Simulation summary

HISS predicts that a-InGaZnO (In:Ga:Zn = 3:1:1) with one O atom replaced by F (on a fourfold-coordinated O site with In neighbors at 2.12, 2.24, 2.34 and 2.37 Å in the defect-free host) (remark: a learned potential made the glass; not checked against measurements; one site in one model; one of its charges may have a lower form; the ion has left its site, so it's more like an interstitial near a neutral vacancy; includes a lasting rearrangement of the glass) has a (+1/-1) level's depth below the conduction band minimum of -0.98 eV.